Calculated properties

| compound | symmetry | functional | volume [Å³ per atom] |
|---|---|---|---|
| Cs2RbScCl6 | Fm-3m | r2SCAN+rVV10 | 33.5 |
| Cu5Ag3 | P4/mmm | r2SCAN | 13.7 |
| Ba6InI5 | C2/m | r2SCAN+rVV10 | 43.5 |
| CoNiGe | Pnma | r2SCAN | 11.5 |